Task: estimate the HSE06+D3(BJ) result for Sc2S3 [P-3m1].
Answer: calculated band gap 2.48 eV
In the lab, Sc2S3 (Fddd) shows a band gap of 2.8 eV.

Q: What does PBEsol give for chalcopyrite copper aluminum selenide (+1% (100) biaxial strain) (remark: doubtful)?
A: The mean electronic relative permittivity is 8.414 and the long-wavelength refractive index (mean over directions) is 2.901.
As measured, unstrained CuAlSe2 (I-42d) has an electronic permittivity of 6.3 (298 K, from refractive index squared). As measured, unstrained CuAlSe2 (chalcopyrite, I-42d) has a refractive index of 2.6.

Task: estimate the r2SCAN result for Na2AgTlBr6 [R3].
Answer: density 4.697 g/cm³, mean distance to the nearest neighbour 2.814 Å, lattice constant a 7.269 Å, lattice constant c 19.41 Å and mean distance from Br to its 4 nearest neighbours 2.901 Å

Task: estimate the HISS result for Ge2HgNiY [I-4m2] (+1.5% (001) biaxial strain).
Answer: density of states within about 0.2 eV of the Fermi level 0.180 states/eV per atom, energy relative to the unstrained cell 4.445 meV/atom and mean in-plane stress, positive in tension 2.400 GPa